First-principles data

According to DFT-PBEsol, an ordered Rb$_{0.5}$Li$_{0.5}$Cl(1 0 0) slab (P4/nmm) (9.4 Å thick film) has a CBM depth below vacuum of 1.51 eV.